## ordered Hf0.5Zr0.5O2 (space group P-4m2, no. 115), V_{O} center
r²SCAN, against HSE06's band edges results
thermal ionisation energy of the V_O donor to the conduction band: 1.31 eV

## Li2ZrO3 (lithium metazirconate) (space group C2/m, no. 12), V_{O} center
r²SCAN, against HSE06's band edges results
thermal ionisation energy of the V_O donor to the conduction band: 1.15 eV
energy separation between the deepest defect level and the nearest band edge: 2.01 eV
acceptor CTL w.r.t. VBM: 5.32 eV

## lanthanum yttrium oxide La5Y3O12 (space group I212121, no. 24), V_{O} center
r²SCAN, against HSE06's band edges results
thermal ionisation energy of the V_O donor to the conduction band: 0.71 eV
energy separation between the deepest defect level and the nearest band edge: 1.76 eV

## BaSrZr2O6 (space group Pmc21), O vacancy
r²SCAN, against HSE06's band edges results
thermal ionisation energy of the V_O donor to the conduction band: 0.57 eV
energy separation between the deepest defect level and the nearest band edge: 1.28 eV